With r2SCAN, we obtain for Rh₆Sn₃B₂Bi₂ (213̄0) (P6̄2m) a surface energy γ of 1.10 J/m2.
With r2SCAN+rVV10, we obtain for Bi₂Sb₂Te₃ (101̄7) (R3̄m) a surface energy γ of 0.43 J/m2.
Calculations on Hf₂Ni (100) (I4/mcm) (spin-restricted) with r2SCAN yield a surface energy γ of 2.14 J/m2.
Calculations on Ga₇AlN₈ (112̄0) (P3m1) with r2SCAN yield a surface energy γ of 2.03 J/m2.